First-principles data

Formula	Method	Remark	Electron barrier [eV]	Hole barrier [eV]
K2Te(110) [Fm-3m] with a Cd(0001) [P63/mmc] overlayer, lattice match 2	r2SCAN+rVV10 with HSE06 band edges	this method failed a lab check: a barrier's change between two metals on one substrate	1.02	1.76